Computed values

| crystal | symmetry | system | functional | remark | result |
|---|---|---|---|---|---|
| a C dangling bond (backed by three Si, a C adatom over a second-layer C) near the interface of SiO2 on the polar faces of 4H-SiC | - | 0.4 Å into the amorphous SiO2 from interface 1, the Si face, (0001), of 4H-SiC against SiO2 | HISS | one site in one model; one charge is only metastable; the same calculation in HSE06 missed its lab check | 0/-1 CTL referenced to the 4H-SiC VBM 3.79 eV |
| gas-phase reaction SeH(NHMe) → SeH + NHMe | - | - | PBE0-D3(BJ) | - | Se-N bond length to the leaving ligand in the reactant 1.837 Å; total Wiberg-Mayer bond order to the leaving ligand 0.98; relaxed force constant of the breaking bond 287 N/m; QTAIM charge of the leaving ligand in the reactant -0.32 e; vertical bond dissociation energy, electronic energy only 244 kJ mol⁻¹ |
| Y/Ta co-doped tetragonal Hf0.5Zr0.5O2 (P42/nmc) with 12.5% Y and 12.5% Ta on the cation sites | - | cell and ions relaxed to zero stress, single Hf12Zr12Y4Ta4O64 SQS cell | r²SCAN+rVV10 | this method missed its lab check | energy above the polar orthorhombic phase (Pca2_1) 3.6 meV per formula unit |
| Si0.5Ge0.5(100)-(2×1), with one H on each dimer atom | - | etch step (*Ge)2(*GeH)Si(OH) + H2O(g) + H2O(g) → (*Ge)(*GeH)Si(OH)2 + *GeH + H2O(g) (H2O breaking the Si-Ge back bond, with a second H2O as the proton's relay), at the Si that starts bonded to O at 1.66, Ge at 2.39, Ge at 2.39 and Ge at 2.46 Å, whose 2.39 Å bond breaks, 1.22 nm² cell | HSE06-D3(BJ)//r²SCAN+rVV10 | r2SCAN+rVV10 missed its lab check on barriers; one random arrangement of the alloy | E(TS) − E(adsorbed reactants) 1.57 eV; energy of the transition state with respect to the infinitely separated reactants 0.66 eV; transition-state energy relative to the adsorbed products 1.24 eV |
| nitrogen incorporated in place of oxygen in an amorphous Ga-Zn-O network (Ga-to-Zn ratio of 5 to 1) | - | on a host O site, original nearest neighbours Ga (1.81 Å), Ga (1.84 Å) and Zn (2.08 Å) | HSE06 | a learned potential made the glass; not checked against measurements, and a related check on crystals missed; a single hole may be bound too weakly; one site in one model | effective correlation energy U 0.34 eV |
| cleavage of the SbCl2–CF3 bond in gas-phase Sb(CF3)Cl2 | - | - | CCSD(T)//ωB97X-D3(BJ) | not checked against measurements | BDE at 0 K 2.29 eV |
| indium zinc oxide (amorphous, 5 In per 1 Zn) | - | In atom (bonded to 6 O; 3.18 Å from the defect) at interstitial H (charge -1; as a hydroxyl; nearest metals Zn at 2.1 Å, In at 2.5 Å, In at 2.5 Å, In at 2.6 Å and In at 3.2 Å) | LAK on r²SCAN geometries | such values missed their lab check, which had only other elements; a learned potential made the glass; it may ionize in a larger cell; metals trap two of the electrons, and in HSE06 such forms are almost never as stable as charge +1 | ¹¹⁵In nuclear quadrupole coupling constant (C_Q) -130 MHz |
| the gas-phase protolysis AlCl3 + (CH3)3CNH2 → Al((CH3)3CNH)Cl2 + HCl | - | - | CCSD(T)//ωB97X-D3(BJ) | - | reaction enthalpy ΔH_r (298 K) 51.8 kJ mol⁻¹ |
| bare (110) face of NiAl | - | O atom (bonded to N, and to Al of the surface) of intact adsorbed N2O, adsorbed at a surface density of 1.08 × 10¹⁴ per cm² | RPBE ΔSCF on r²SCAN+rVV10 geometries | its lab check passed, but had no case like this; at best metastable, as a reacted form is lower | oxygen 1s electron binding energy below the Fermi level after calibration against a single experimental peak 530.56 eV |
| amorphous InGaZnO4 | - | Zn atom (bonded to 4 O; 3.60 Å from the defect) at an O vacancy (charge 0; the missing O was bonded to 1 Ga and 2 Zn; nearest metals Zn at 1.8 Å, Zn at 2.4 Å, Ga at 3.5 Å, Zn at 3.6 Å and Zn at 3.6 Å) | r²SCAN | such values missed their lab check; a learned potential made the glass; it may ionize in a larger cell; includes a lasting rearrangement of the glass; the sign means little, as η is near 1 | nuclear quadrupole coupling constant C_Q of ⁶⁷Zn 42.5 MHz; asymmetry parameter of the nuclear quadrupole interaction 0.98 |
| RhSi | Pnma | (011) surface, outer planes as cut: Si2/Rh2/Rh2/Si2 at depths of 0.0/0.7/1.0/1.7 Å, axes: 5.6 × 3.1 × 6.4 Å | RPBE//rev-vdW-DF2 | not checked against measurements | surface energy per unit area 1.29 J/m^2 |
| polar orthorhombic ZrO2 (space group 29) with a cation-site Te fraction of 12.5% | - | cell and ions relaxed to zero stress, single Zr28Te4O64 SQS cell | LDA | not checked against measurements | unit-cell edge length a 5.263 Å; b 5.046 Å; c-axis lattice parameter 5.045 Å |